Simulation summary

When P on C's site next to a vacancy of C in 4H-SiC (P63mc) (on the quasi-cubic site of C and the quasi-cubic site of C, net spin 0 μB at charge +3 and 1 μB at charge +2) is calculated with HISS (remark: the pair isn't bound at some charges; such barriers missed their lab check, and real ones can be far lower), the Marcus capture barrier (electron capture at charge +3) is 1.30 eV, the classical capture barrier from the configuration-coordinate curves (hole capture at charge +2) is 0.14 eV and the Marcus capture barrier (hole capture at charge +2) is 0.15 eV.

When a nearest-neighbor N_Si–Au_Si pair in diamond cubic silicon (total spin moment of 2 μB in the 0 charge state and 1 μB in the -1 charge state) is calculated with HISS (remark: the spin is unsure; such barriers missed their lab check, and real ones can be far lower), the Marcus capture barrier (electron capture at charge 0) is 0.15 eV and the Marcus capture barrier (hole capture at charge -1) is 0.79 eV.

When a nearest-neighbor N_i–Ti_Hf pair in m-hafnium oxide (spin state with total moment 0 μB for defect charge -1 and 1 μB for defect charge -2, metastable form of the defect at charge -2) is calculated with HSE06 (remark: one charge is never the lowest (negative U); one vibration describes it poorly; the host also self-traps holes; such barriers missed their lab check, and real ones can be far lower), the Marcus capture barrier (hole capture at charge -2) is 2.33 eV.

When a nearest-neighbor Mg_Si–F_O pair in alpha-quartz silica (total spin moment of 1 μB in the 0 charge state and 0 μB in the -1 charge state) is calculated with HISS (remark: the carrier changes its orbital on the way; such barriers missed their lab check, and real ones can be far lower), the Marcus capture barrier (hole capture at charge -1) is 0.17 eV.